Simulation summary

## SiF4 on the fully Si–Cl terminated Si(111) surface, undissociated, 0.87 molecules/nm²
r2SCAN+rVV10 results
remark: not checked against measurements
adsorption energy (negative if bound): -0.19 eV